First-principles data

We ran r²SCAN on Rb2Ru3Te6Ti3 [P-6, #174] and found that its volume is 28.0 Å³ per atom.
We ran GGA-PBE on NiAs-type vanadium(II) sulfide and found that its shear modulus μ is 123 GPa and its Young's modulus E is 295 GPa.